Simulation summary

L1₁-ordered CuPt (-0.5% biaxial strain in the (0001) plane) was studied in DFT-r2SCAN, where its ⟨v_F⟩ equals 8.234 10⁵ m/s, its strain-induced change in total energy equals 1.011 meV/atom and its average in-plane normal stress (+ tensile, − compressive) equals -2.038 GPa.

Within DFT-PBEsol, WMoN2 (space group P-3m1) (+3.6% biaxial strain in the (0001) plane, other dimensions held) is found to have a mean NN distance of 2.206 Å, a shortest bond length from W to its first coordination sphere of 2.202 Å and a first-shell W bond distance (max.) of 2.202 Å.

Within GFN1-xTB (tight binding), GeC (space group P63/mmc) (at 1 GPa) (remark: without LO-TO splitting) is found to have a highest phonon wavenumber at q = 0 (without LO–TO splitting) of 818 cm⁻¹.

RuLaCa2O6 (space group R-3, no. 148) was studied in DFT-r2SCAN (remark: not the ground state), where its electron band mass equals 1.00 m0.

Within DFT-PBEsol, PdPt3Si4 (space group Pm, no. 6) (+0.75% uniaxial strain along [100]) is found to have a first-shell Pt bond distance (max.) of 2.908 Å and an average strain perpendicular to the loading direction of -0.259 %.

Within DFT (LDA), Ge2V2O5 (space group P-3m1, no. 164) is found to have a total magnetic moment per atom of 0.26 μB/atom.

Within DFT-PBE, AlInCdO4 (space group Imma, no. 74) (-2.4% biaxial strain in the (001) plane) (remark: doubtful) is found to have a m_h* (harmonic average over directions) of 1.387 m0.

B4AlSbAs4 (space group Cm) (+3% shear strain between [010] and [001]) was studied in DFT-PBE, where its mean NN distance equals 2.139 Å, its shortest bond length from B to its first coordination sphere equals 2.083 Å and its first-shell B bond distance (max.) equals 2.304 Å.